BaBe2Sb2 (P-3m1) | r²SCAN+rVV10 | cell volume per atom 25.2 Å^3/atom
Tc2WZr (Fm-3m) | r²SCAN | cell volume per atom 16.1 Å^3/atom